DFT results

Crystal, System, Theory, Remark, "Arrhenius activation energy at 250 °C, relative to the adsorbed state [eV]", log10(k/s⁻¹) from the adsorbed state at 250 °C, log10(k_rev/s⁻¹) at 250 °C, log10 of the reactive sticking probability at 250 °C
methyl-functionalized amorphous SiO2 (model of SiOCH) with 2.8 Si-CH3/nm² and 1.4 OH/nm², "reaction Ru(chd)(CO)3 → Ru(chd)(CO)2* + CO (Ru(chd)(CO)3 = tricarbonyl(1,3-cyclohexadiene)ruthenium) at a full inhibitor layer of acetic acid (bound by AcOH + OH* → C2H3O2* + H2O; 0.7 per nm²), 1.45 nm² surface unit cell, gas-phase pressure of 10 Pa", transition-state theory on HSE06-D3(BJ)//r²SCAN+rVV10, not checked against measurements; an unconfirmed saddle; one patch of a glass that a learned potential made; the slab may have a lower form; with estimated vibrations, 1.58, -1.4, 10.6, -14.2